DFT results

When [In(C2H4NO2)2(H2O)2]+ in water (octahedral, singlet, ligand bound by 2 amine N and 2 carboxyl O; ligand, in any protonation state: glycinate) is calculated with B3LYP-D4/C-PCM with no outer waters, the bond length from In to the ligand's carboxyl O is 2.177 Å, the bond length from In to the ligand's amine N is 2.238 Å and the bond length from In to water is 2.265 Å.